Calculations on an O atom (bonded to 3 Ga; 2.60 Å from the defect) at an O vacancy (charge +2; the missing O was bonded to 2 Ga and 1 Zn; nearest metals Ga at 3.0 Å, Zn at 3.0 Å, Ga at 3.0 Å, Ga at 3.0 Å and Ga at 3.7 Å) in amorphous Ga-Zn oxide (Ga:Zn = 1:1) with r²SCAN (remark: not checked against measurements; a learned potential made the glass; includes a lasting rearrangement of the glass; without the cell's charged background, about 0.2 eV higher per unit of positive charge; with the core hole its sign may differ) yield an initial-state O 1s binding-energy shift (relative to its element's mean in the defect-free film) of 0.86 eV and an initial-state O 1s binding-energy shift (relative to the same atom without the defect) of 0.11 eV.
With HSE06-D3(BJ)//r2SCAN+rVV10, we obtain for the reaction O-AlMe2* + AcOH → O-AlMe(OAc)* + CH4 (co-reactant's ligand exchange; following O-H* + AlMe3 → O-AlMe2* + CH4; the grafted Al is bonded to one O and one OH of the surface) on hydroxylated α-cristobalite SiO2(101) (single silanols, 4.9 OH/nm²) (simulation cell of area 1.63 nm²) (remark: not checked against measurements; includes a rearrangement of the surface) an adsorption energy before reaction (negative if bound) of -1.00 eV.
With rev-vdW-DF2, we obtain for a bilayer of H-MoSeTe (Se-Mo-Te from the bottom) in AbA CaC stacking (stacking sequence read from the bottom up, capital letters denote anions) (remark: not checked against measurements) a valence band maximum relative to the vacuum above of -4.382 eV and a conduction band minimum relative to the vacuum above of -3.657 eV.
With PBEsol, we obtain for SnS-type Janus monolayer Ge2STe having Ge–S atoms on the top face and Ge–Te atoms on the bottom face (polar input structure, geometry optimized) (remark: not checked against measurements; another form is lower than the polar one) a valence band maximum relative to the vacuum above of -4.309 eV and a conduction band minimum relative to the vacuum above of -3.590 eV.
With r2SCAN with HSE06 band edges, we obtain for interstitial Ag in B4C (space group Cm) (remark: a lower state may be missing; the guest may have taken a host atom's site) a lowest stable charge of -3 e.
With HSE06 on r2SCAN geometries, we obtain for an O atom (bonded to 4 In; 3.99 Å from the defect) at an O vacancy (charge +2; the missing O was bonded to 4 In; nearest metals In at 2.4 Å, In at 2.4 Å, In at 2.5 Å, In at 2.6 Å and Zn at 3.7 Å) in indium zinc oxide (amorphous, 5 In per 1 Zn) (remark: such values missed their lab check; a learned potential made the glass) a quadrupole coupling C_Q of ¹⁷O of 2.93 MHz.
Calculations on a single Fe adatom on bare InP(110) with rev-vdW-DF2 (remark: the same calculation in r2SCAN+rVV10 missed its lab check on barriers; the adatom is metastable, as it's lower once it enters or rearranges the surface; it may sink or react before it hops; it lies within the top layers, so is no ordinary adatom; assumes that the spin changes freely along the path; functionals disagree on its spin) yield a hopping diffusion barrier in the easiest direction of 0.496 eV and a hopping diffusion barrier in the second easiest direction of 1.325 eV.
With r2SCAN + T-matrix and Boltzmann transport, we obtain for interstitial B in zinc-blende InAs (space group F-43m) (charge +1, no free-carrier scattering, 1e20 defects/cm³) (remark: this method missed its lab check on dopants that give free carriers; the defect's scattering is probably a little low; the host's gap nearly or wholly closes in this functional) a reduction of the lattice thermal conductivity at 300 K of 57 % and an added thermal resistivity at 300 K of 55 m K/kW.
Calculations on Al diffusion along the Σ19 (116)[1-10] symmetric tilt grain boundary in bcc Mo with PBEsol (remark: the same calculation in r2SCAN missed its lab check) yield a migration barrier of the pair of substitutional Al and a vacancy on Mo sites (along [1-10]) of 1.36 eV and a migration barrier of the Al interstitial or interstitialcy (along [1-10]) of 1.23 eV.
Calculations on a defect pair of a B atom occupying an Al lattice site and a Ge atom occupying an Al lattice site (B_Al–Ge_Al) in wurtzite aluminum nitride (space group P63mc, #186) (charge 0, spin 1/2, about C1 symmetry, nucleus: B with 4 N at 1.58 to 1.69 Å, part of the defect, 3.14 Å from the atom with the most spin) with r2SCAN on HSE06 geometries (remark: this charge is never the stable one; in a test radical the isotropic part was over 25% off the all-electron value) yield an isotropic ¹¹B hyperfine coupling a of 26.5 MHz and an axial ¹¹B hyperfine coupling b (A∥ = a + 2b) of 2.91 MHz.
Calculations on an O vacancy with added S (charge 0; 5.3 Å into the amorphous Al2O3 from the interface; nearest its centre are S at 0.0 Å, Al at 2.2 Å and Al at 2.3 Å) in a stack of amorphous Al2O3 on amorphous InGaZnO4 with PBEsol on HSE06 geometries (remark: atoms' shifts narrowly missed their lab check; one small model of the interface) yield an initial-state Al 2p binding-energy shift caused by the defect (one atom 2.2 Å from the defect's centre) of -0.01 eV, an initial-state Al 2p binding-energy shift caused by the defect (one atom 2.3 Å from the defect's centre, the lower in value of 2 sorts there) of -0.20 eV, an initial-state Al 2p binding-energy shift caused by the defect (one atom 2.3 Å from the defect's centre, the higher in value of 2 sorts there) of -0.07 eV, an initial-state O 1s binding-energy shift caused by the defect (one atom 2.6 Å from the defect's centre) of -0.25 eV, an initial-state O 1s binding-energy shift caused by the defect (one atom 2.8 Å from the defect's centre) of 0.05 eV and an initial-state Al 2p binding-energy shift caused by the defect (one atom 2.9 Å from the defect's centre) of 0.27 eV.
Calculations on the first transition state in the aqueous cleavage of the Si-O bond of Si(OH)F2-OH by H3PO4 with H3O⁺ (3 further explicit waters, etchant at 1 mol/L, its parts already together, associative path; at this point: Si-O forms) with B3LYP-D4/C-PCM yield a Si-O distance (bond to the leaving group) of 1.633 Å, a magnitude of the imaginary frequency of 54 cm-1, a Si-O distance (forming bond) of 2.633 Å and an angle between the forming bond and the bond to the leaving group of 76 degrees.